Simulation summary

Compound  Symmetry  Case  Functional  Remark  Result  experiment
lead metaniobate  C2/m  -1.5% biaxial strain in the (001) plane  MACE-MPA-0 (machine-learned potential)  -  E_strain 3.598 meV per atom; direction-averaged in-plane stress σip (positive for tension) -2.450 GPa  -
Zr2PdCu3In2  P-4m2  -  r2SCAN  -  E_f -0.42 eV atom⁻¹  -
BaCaOSe  P6₃mc  -  HSE06  -  E_f -2.39 eV atom⁻¹  -
Ga₅As₂Sb₃  I4̄m2  -  PBEsol  -  lowest q = 0 optical phonon frequency ν_opt (minus sign if imaginary) 44.97 cm⁻¹; directionally averaged lattice thermal conductivity κL at room temperature 15.71 W/(m·K); κph(300 K) perpendicular to the c axis 17.57 W/(m·K); directionally averaged lattice thermal conductivity at room temperature without isotope scattering 15.97 W/(m·K)  -
zinc hexafluorotitanate  Fm3̄m  +3% biaxial strain in the (001) plane  PBEsol  -  computed minimum vertical band gap 4.445 eV  -
zinc indium selenide  R3m  -  HSE06+D3(BJ)  -  computed bandgap energy 0.77 eV  ZnIn2Se4 (defect chalcopyrite, I-4): band gap = 1.82 eV (photoelectric)
SrTaO₃  P4/mbm  -  N12  -  bulk modulus B 187 GPa  -
LiSrP  P6₃/mmc  -  PBEsol  -  computed bandgap energy 1.21 eV  -
ScAl2Si2  P-3m1  -  PET-MAD-S 1.6 (machine-learned potential)  without LO-TO splitting  highest phonon wavenumber at q = 0 (without LO–TO splitting) 378 cm⁻¹  -
Ti₂As₂TeSe  Imm2  -  PBEsol  doubtful: it relaxed to a cell whose proportions differ from the given one's by over 8%  DOS within ~0.4 eV of EF 0.201 states/eV per atom; highest Γ-point phonon frequency of the simulation cell 314.6 cm⁻¹; alloy formation enthalpy from the Immm parent compounds TiAsTe and TiAsSe 20.35 meV per atom  -
LaYV₂O₈  I4̄m2  at 12 GPa  r2SCAN  -  average volume per atom 13.2 Å^3/atom  -
CaSnS₂  P4/mmm  -  HSE06  -  average volume per atom 23.9 Å^3/atom  -
GaB₂NP₂  P3m1  -  PBEsol  -  average volume per atom 11.7 Å^3/atom  -
InAl₂N₃  Imm2  +0.5% biaxial strain in the (010) plane  r2SCAN  -  average volume per atom 12.0 Å^3/atom  -
NaIrF₆  R3̄  +3% uniaxial strain along [1-100], other dimensions held  r2SCAN  doubtful: the cells may be in different spin or electronic states, so their differences needn't come from the stated change; without LO-TO splitting  highest phonon wavenumber at q = 0 (without LO–TO splitting) 669 cm⁻¹  -
Mg₂Al₂S₂Se₃  P3̄m1  -  r2SCAN  doubtful: it includes the strain energy of another functional's geometry  E_f -1.33 eV atom⁻¹  -